[r²SCAN] indium zinc oxide (amorphous, 1 In per 1 Zn), O atom (bonded to 2 In and 2 Zn; 2.83 Å from the defect) at an O vacancy holding one H (charge +1; as H on metal; the missing O was bonded to 1 In and 2 Zn; nearest metals Zn at 1.8 Å, Zn at 1.9 Å, In at 2.4 Å, In at 3.4 Å and Zn at 3.5 Å) (remark: such values missed their lab check; a learned potential made the glass): ¹⁷O NMR quadrupolar coupling parameter C_Q = -2.17 MHz, quadrupolar asymmetry parameter ηQ = 0.75
[r²SCAN] Si(100)-(2×1):H with one H per dimer Si atom, one impact of a neutral 25 eV Ar atom, θi = 0°, b = 0.35 Å from H at +1.4 Å and 0.28 Å from Si at 0 Å relative to the top, T_slab = 0 K (remark: not checked against measurements; not converged with the k-mesh; one trajectory, not a mean): net energy change of the relaxed slab plus any departed species at rest, relative to the pristine slab and the free projectile = 7.97 eV